{"compound": "La2Mg3Ag", "space_group": "P4332", "method": "r2SCAN", "magnetic moment [μB per atom]": 0.00}
{"compound": "HO-Si(O)(O)-O-Si-CH3 dimer model with +0.5% imposed strain", "method": "VASP (PBE, half hole)", "O 1s binding energy shift [eV]": 1.32, "Si(2p) core-electron binding energy shift at the right atom [eV]": 1.25}
{"compound": "400 °C-annealed CdTe with a ZnTe content of 50% and phosphorus doping of 10^19 cm⁻³ (growth conditions: 750 °C, anion share 0.15, 10^0 bar hydrogen)", "method": "Our DFT code (r2SCAN)", "log₁₀ of the free-hole density n_h in cm⁻³": 19.00, "acceptor energy level [eV]": 0.0472, "log₁₀ of the concentration of compensating charges in cm⁻³": 14.5, "dopant supersaturation [eV]": -0.382}
{"compound": "AcAlGe", "space_group": "Imma", "system": "(011)-oriented surface", "method": "r2SCAN", "electron work function [eV]": 2.26}
{"compound": "KAs4O6I", "space_group": "P6/mmm", "method": "optB86b-vdW", "E_f [eV per atom]": -1.37}
{"compound": "defect chalcopyrite zinc gallium telluride", "system": "(102)-oriented surface, against: TiO2", "method": "band alignment in G0W0 (on r2SCAN's bands)", "G0W0 hole injection barrier from rutile TiO2 [eV]": -1.94, "G0W0 quasiparticle barrier height min(Φ_e, Φ_h) from TiO2 (rutile) [eV]": -1.94}
{"compound": "PbTh3Si4O16", "space_group": "C222", "method": "r2SCAN+rVV10", "calculated energy band gap [eV]": 1.91}
{"compound": "Er2MgCu2", "space_group": "P4/mbm", "method": "r2SCAN", "volume [A^3/atom]": 20.7}